PBEsol+D3 run on wurtzite-stannite Ag2S4SiZn, +1% isotropic strain within the (001) plane finished: energy relative to the unstrained structure = 1.422 meV per atom, mean in-plane stress σ∥ (positive = tensile) = 1.165 GPa
DFT (LDA) run on Cd2HgSSe3Zn in #25, +1.2% isotropic strain within the (001) plane finished: energy relative to the unstrained structure = 1.124 meV per atom, mean in-plane stress σ∥ (positive = tensile) = 0.619 GPa
r2SCAN+rVV10 run on double perovskite La2LiNbO6, shear strain of +4.5% between the [001] and [010] directions finished: energy relative to the unstrained structure = 5.527 meV per atom, shear stress = 3.089 GPa
DFT-PBEsol run on SrBiBS4 in C2/m, +1.2% biaxial strain in the (100) plane finished: energy relative to the unstrained structure = 1.651 meV per atom, mean in-plane stress σ∥ (positive = tensile) = 0.955 GPa
PET-OMat-S (machine-learned potential) run on RuB2-type B2Os, +1% isotropic strain within the (001) plane finished: energy relative to the unstrained structure = 3.440 meV per atom, mean in-plane stress σ∥ (positive = tensile) = 5.809 GPa
DFT-r2SCAN run on Al3GaN3P in #38, -1.5% uniaxial deformation along [010], cell otherwise fixed finished: energy relative to the unstrained structure = 2.903 meV per atom, uniaxial stress (+ tensile, − compressive) = -4.765 GPa
DFT-r2SCAN run on KGaSnS4 in I-4, -0.75% biaxial strain in the (001) plane finished: energy relative to the unstrained structure = 0.437 meV per atom, mean in-plane stress σ∥ (positive = tensile) = -0.327 GPa
PET-OMAD-S (machine-learned potential) run on MgS3SeZn3 in #38, -3% isotropic strain within the (001) plane finished: energy relative to the unstrained structure = 9.076 meV per atom, mean in-plane stress σ∥ (positive = tensile) = -2.404 GPa
r2SCAN+D3(BJ) run on Rb2ZrCl6 in R-3, +2.4% biaxial strain in the (11-20) plane finished: energy relative to the unstrained structure = 3.209 meV per atom, mean in-plane stress σ∥ (positive = tensile) = 0.713 GPa
PBEsol+D3(BJ) run on zinc blende MgSe in #216, -2.4% isotropic strain within the (111) plane finished: energy relative to the unstrained structure = 7.878 meV per atom, mean in-plane stress σ∥ (positive = tensile) = -2.080 GPa
DFT-r2SCAN run on Be2CdS5Zn2 in #160, +2% isotropic strain within the (11-20) plane finished: energy relative to the unstrained structure = 7.090 meV per atom, mean in-plane stress σ∥ (positive = tensile) = 3.008 GPa
DFT-r2SCAN run on As2Ga4InP3 in #160, +0.5% [11-20] uniaxial strain finished: energy relative to the unstrained structure = 0.211 meV per atom, uniaxial stress (+ tensile, − compressive) = 0.605 GPa
PET-OMAD-S (machine-learned potential) run on SnSi3 in Cmcm, -1% biaxial strain in the (001) plane finished: energy relative to the unstrained structure = 1.879 meV per atom, mean in-plane stress σ∥ (positive = tensile) = -1.315 GPa
DFT-PBEsol run on chalcopyrite CuGaS2 in #122, -1% [110] uniaxial strain finished: energy relative to the unstrained structure = 0.605 meV per atom, uniaxial stress (+ tensile, − compressive) = -1.060 GPa
DFT (LDA) run on fluorite-type In2Pt, +2.4% isotropic strain within the (111) plane (remark: doubtful) finished: energy relative to the unstrained structure = 10.47 meV per atom
r2SCAN+rVV10 run on Br2FLa in #194, +1.5% [11-20] uniaxial strain finished: energy relative to the unstrained structure = 1.370 meV per atom, uniaxial stress (+ tensile, − compressive) = 1.085 GPa
PET-OMAD-S (machine-learned potential) run on NiAs-type SnCu in P63/mmc, +1.5% shear strain between [0001] and [11-20] finished: energy relative to the unstrained structure = 0.605 meV per atom, shear stress = 0.701 GPa
rigid-ion Morse (force field) run on rutile SnO2 in P42/mnm, +2.4% biaxial strain in the (110) plane finished: energy relative to the unstrained structure = 20.62 meV per atom, mean in-plane stress σ∥ (positive = tensile) = 10.93 GPa
r2SCAN+D3(BJ) run on GaTe in #166, +0.75% [11-20] uniaxial strain finished: energy relative to the unstrained structure = 0.370 meV per atom, uniaxial stress (+ tensile, − compressive) = 0.516 GPa
Buckingham (force field) run on O2Ti in #33, +2% [010] uniaxial strain finished: energy relative to the unstrained structure = 0.492 meV per atom, uniaxial stress (+ tensile, − compressive) = 0.316 GPa
PBEsol+D3(BJ)+SOC run on BrCl3CsMgRb in #107, +2% isotropic strain within the (001) plane finished: energy relative to the unstrained structure = 3.694 meV per atom, mean in-plane stress σ∥ (positive = tensile) = 0.982 GPa
DFT-r2SCAN run on BC8 Si, +3% [001] uniaxial strain finished: energy relative to the unstrained structure = 9.375 meV per atom, uniaxial stress (+ tensile, − compressive) = 5.442 GPa
Tersoff (force field) run on wurtzite BeO in P63mc, +1% uniaxial strain along [11-20] finished: energy relative to the unstrained structure = 1.012 meV per atom, uniaxial stress (+ tensile, − compressive) = 4.401 GPa
r2SCAN+rVV10 run on AlInSb2 in #156, -1.5% isotropic strain within the (0001) plane finished: energy relative to the unstrained structure = 5.240 meV per atom, mean in-plane stress σ∥ (positive = tensile) = -1.765 GPa
DFT-PBEsol run on Al3As5BGa in #160, -1.5% isotropic strain within the (0001) plane finished: energy relative to the unstrained structure = 4.943 meV per atom, mean in-plane stress σ∥ (positive = tensile) = -2.574 GPa
r2SCAN+D3(BJ) run on Hf2SSe5Sn in #8, +3% [010] uniaxial strain finished: energy relative to the unstrained structure = 7.127 meV per atom, uniaxial stress (+ tensile, − compressive) = 2.934 GPa
PET-OMAD-S (machine-learned potential) run on D1a Ni4W, +1.2% [110] uniaxial strain finished: energy relative to the unstrained structure = 1.097 meV per atom, uniaxial stress (+ tensile, − compressive) = 2.602 GPa
rVV10 run on AlInTe3 in #11, shear strain of +2.4% between the [010] and [001] directions finished: energy relative to the unstrained structure = 0.361 meV per atom, shear stress = 0.136 GPa
DFT-r2SCAN run on stannite CdCu2SiTe4, +2% isotropic strain within the (110) plane finished: energy relative to the unstrained structure = 6.778 meV per atom, mean in-plane stress σ∥ (positive = tensile) = 1.905 GPa
DFT-HSE06 run on As3B2Ga4Sb3 in #156, +0.5% isotropic strain within the (0001) plane finished: energy relative to the unstrained structure = 0.509 meV per atom, mean in-plane stress σ∥ (positive = tensile) = 0.708 GPa
DFT-r2SCAN run on Li2O in Fm-3m, +1.6% biaxial strain in the (110) plane finished: energy relative to the unstrained structure = 2.526 meV per atom, mean in-plane stress σ∥ (positive = tensile) = 3.084 GPa
PET-MAD-S 1.6+D3(BJ) (machine-learned potential) run on BBe2F2FrO3 in #155, +2% biaxial strain in (0001), no Poisson relaxation finished: energy relative to the unstrained structure = 8.238 meV per atom, mean in-plane stress σ∥ (positive = tensile) = 4.522 GPa